Task: estimate the DFT (LDA) result for neutral Ti_V in TiV4Mo3 (P4/mmm) (32-atom cell).
Answer: density of states within about 0.4 eV of the Fermi level 1.271 states/eV per atom